Simulation summary

Zr4S6SeTe (space group P3m1, No. 156) by MS-B86bl (remark: doubtful: it includes the strain energy of another functional's geometry) → formation energy -1.43 eV per atom
BaLaO6I (space group P312) by WC → formation energy -1.81 eV per atom
Ta3V2CN4 (space group P3m1) by PBEsol → formation energy -1.09 eV per atom
Ca2MoO5 (space group C2, No. 5) by HSE06 → formation energy -2.65 eV per atom
Au4MnTe4 (space group I-42m) by PBEsol → formation energy 0.02 eV per atom
Ti2Co6B (space group Fm-3m, No. 225) by TM → formation energy -0.39 eV per atom
CoNiHf3Si4 (space group Cm) by PBEsol → formation energy -0.83 eV per atom
CaLaPd2Si4 (space group Amm2, No. 38) by r2SCAN → formation energy -0.77 eV per atom
Nb2MoAl (space group P4_2/mmc, No. 131) by PET-MAD-S 1.6 (machine-learned potential) → formation energy -0.19 eV per atom
C6H8FNS2 (space group P41) by r2SCAN+D3(BJ)-ATM → formation energy -0.15 eV per atom
PbSnZnSe3 (space group Imm2, No. 44) by PBEsol → formation energy -0.42 eV per atom
Zr6CuAuAl4 (space group I4/mmm, No. 139) by r2SCAN+rVV10 → formation energy -0.45 eV per atom
VMo2 (space group P-3m1, No. 164) by PBEsol → formation energy -0.11 eV per atom
Zn5SnSe4Te2 (space group Pmm2, No. 25) by BLYP (remark: doubtful: it includes the strain energy of another functional's geometry) → formation energy -0.10 eV per atom
Ta5CN4 (space group R-3m, No. 166) by LDA → formation energy -1.17 eV per atom
Sb4S3 (space group R-3m, No. 166) by MACE-MPA-0 (machine-learned potential) (remark: doubtful: it includes the strain energy of another functional's geometry) → formation energy -0.13 eV per atom
TiFeGe (space group P63/mmc) by RPA@r2SCAN (remark: doubtful: it includes the strain energy of another functional's geometry) → formation energy -0.36 eV per atom
Cu5PS4Cl2 (space group Amm2, No. 38) by PBEsol → formation energy -0.34 eV per atom
Sr2CaBr6 (space group C2/m) by LDA (remark: doubtful: it includes the strain energy of another functional's geometry) → formation energy -2.40 eV per atom
Cd2MgS3 (space group I4/mmm, No. 139) by r2SCAN-L (remark: doubtful: it includes the strain energy of another functional's geometry) → formation energy -0.99 eV per atom
VW2 (space group P21/m) by RPA@r2SCAN → formation energy -0.05 eV per atom
CaIrAlO6 (space group P-31c) by LDA (remark: doubtful: it includes the strain energy of another functional's geometry) → formation energy -2.21 eV per atom
C5H5N3O (space group P-1, No. 2) by MS1 (remark: doubtful: it includes the strain energy of another functional's geometry) → formation energy -0.18 eV per atom
Yb2CN2Cl2 (space group C2/m, No. 12) by PBEsol → formation energy -1.78 eV per atom